HSE06 predicts that BrH phase III has a calculated VBM–CBM gap of 5.93 eV. HSE06 gives AgCa2SbSe4 in P2/m a calculated VBM–CBM gap of 1.38 eV. r2SCAN gives Cu2Pd3V in P4/mmm a calculated VBM–CBM gap of 0.00 eV. HSE06 predicts that C15H10BrFO3S in P-1 has a calculated VBM–CBM gap of 4.14 eV. HSE06 gives PtS2Tl2 in Pbam a calculated VBM–CBM gap of 0.49 eV. HSE06 gives InAlO2 in R-3m a calculated VBM–CBM gap of 0.00 eV. HSE06 gives Ge2Se6Sn in C2/c a calculated VBM–CBM gap of 2.01 eV. r2SCAN gives L12 Ni3Pt in Pm-3m a calculated VBM–CBM gap of 0.00 eV. GW (G0W0 from r²SCAN) gives CdMgSSe in R3m a calculated VBM–CBM gap of 2.88 eV. r2SCAN predicts that Cu2O4S in C2/c has a calculated VBM–CBM gap of 1.59 eV. HSE06 gives Fe3Ta2Se8 in Pbam a calculated VBM–CBM gap of 0.29 eV. HSE06 gives VSbF10 in P-1 a calculated VBM–CBM gap of 4.59 eV. r2SCAN predicts that Pd5Sc4Sr in P4/mmm has a calculated VBM–CBM gap of 0.00 eV. HSE06 gives C10H14N2O2S in P-1 a calculated VBM–CBM gap of 4.77 eV. r²SCAN+rVV10 gives AgBr5CsPu in C2/c a calculated VBM–CBM gap of 1.03 eV. HSE06 predicts that Fe2O8Sr3 in R-3m has a calculated VBM–CBM gap of 1.71 eV.